Calculated properties

SrSbNO2 (Ima2)
functional: MACE-MPA-0+D3(BJ) (machine-learned potential)
remark: without LO-TO splitting
highest zone-center phonon frequency: 836 cm-1

Be2Cd2S3Se (Amm2)
functional: r²SCAN
theoretical band gap: 2.02 eV

Al2Ga2AsSb3 (P3m1), +2% biaxial strain in the (11-20) plane
functional: r²SCAN
remark: without LO-TO splitting
highest zone-center phonon frequency: 320 cm-1

Rb2Ca2SbBi (P4mm), on the lattice of K2Ca2SbBi
functional: HISS+SOC
theoretical smallest direct gap: 1.778 eV

Sr2TeH2 (I4/mmm)
functional: r²SCAN
formation energy: -1.21 eV/atom

Al2ZnO4 spinel, -2.25% uniaxial strain along [110], other dimensions held
functional: rigid-ion Morse (force field)
lowest optical phonon at the zone centre (negative if imaginary): 194.8 cm⁻¹

TaLaSbO (P4/nmm)
functional: HSE
theoretical band gap: 0.00 eV

Rb2Cs2TeHI (Imm2)
functional: HSE
mean distance from Rb to its nearest neighbour: 2.920 Å

wurtzite CdTe
functional: r²SCAN
highest zone-centre vibration of the computed cell: 149.9 cm⁻¹

BaGeF6 (R-3)
functional: HSE
remark: without LO-TO splitting
highest zone-center phonon frequency: 632 cm-1

Lu3H3I2ClBr3 (Cm)
functional: HISS+SOC
theoretical band gap: 4.68 eV

Li2In2Se3Te (C2), on the lattice of Li2Ga2Se3Te
functional: GGA-PBEsol
lowest optical phonon at the zone centre (negative if imaginary): 38.91 cm⁻¹
mean electronic relative permittivity: 6.767
long-wavelength refractive index (mean over directions): 2.601

LaBiScAlO6 (R3)
functional: HSE
mean electron effective mass: 0.45 m_e

GaRhSr2 (R3m)
functional: HSE
volume: 33.0 Å³/atom

SnAlCuS4 (I-4)
functional: HSE
remark: without LO-TO splitting
highest zone-center phonon frequency: 446 cm-1

SiS2 (Pna2_1)
functional: SCAN+rVV10
theoretical smallest direct gap: 3.652 eV

Ir3Rb2CsS6 (Cm), -1% biaxial strain in the (001) plane
functional: r²SCAN
remark: without LO-TO splitting
highest zone-center phonon frequency: 370 cm-1

Pt4VMnMo2 (Cmmm)
functional: DFT-LDA
remark: doubtful: it includes the strain energy of another functional's geometry
formation energy: -0.31 eV/atom

Cu4CdCaO6 (Pmm2)
functional: GGA-PBEsol
formation energy: -1.06 eV/atom

Zn2AgY3 (P-3m1)
functional: HSE
volume: 23.6 Å³/atom

CaClI (C2/m), +3% uniaxial strain along [001]
functional: rVV10
energy relative to the unstrained cell: 2.867 meV/atom
uniaxial stress, positive in tension: 0.904 GPa

Be3N2 (P63/mmc)
functional: r2SCAN+D4
lowest optical phonon at the zone centre (negative if imaginary): 250.6 cm⁻¹
mean electronic relative permittivity: 4.484
long-wavelength refractive index (mean over directions): 2.118
birefringence (extraordinary less ordinary index): 0.173

GaAuHf (F-43m)
functional: r²SCAN
lowest optical phonon at the zone centre (negative if imaginary): 156.5 cm⁻¹
mean lattice thermal conductivity at 300 K: 16.83 W/(m K)
mean lattice thermal conductivity at 300 K with a single isotope of each element: 16.98 W/(m K)

VMgO3 (Cmcm)
functional: GGA-PBEsol
remark: doubtful
mean electron effective mass: 2.15 m_e

Ti4N (Pm-3m)
functional: PET-OMAD-S (machine-learned potential)
remark: without LO-TO splitting
highest zone-center phonon frequency: 617 cm-1

NbAg2LiSe4 (P-42m)
functional: GGA-PBEsol
mean electron effective mass: 1.10 m_e

RhRuCaP2 (I-4m2)
functional: GGA-PBEsol
bulk modulus: 138 GPa

GaInNAs (R3m), -2% biaxial strain in the (0001) plane
functional: r²SCAN
remark: without LO-TO splitting
highest zone-center phonon frequency: 573 cm-1

Zn2Mg3Ag (Amm2)
functional: r²SCAN
density: 4.885 g/cm³
mean distance to the nearest neighbour: 2.813 Å
lattice constant b: 8.725 Å
lattice constant c: 5.199 Å
mean distance from Zn to its 12 nearest neighbours: 2.912 Å
mean distance from Mg to its 12 nearest neighbours: 2.945 Å

AuRbO2 (Cmcm)
functional: r²SCAN
static dielectric constant: 5.8

AlOsMn (P4/nmm), -2% uniaxial strain along [100]
functional: GGA-PBEsol
volume: 12.6 Å³/atom

PtTa (Cmcm), -1.5% biaxial strain in the (010) plane
functional: PET-OMAD-S (machine-learned potential)
lowest optical phonon at the zone centre (negative if imaginary): 91.60 cm⁻¹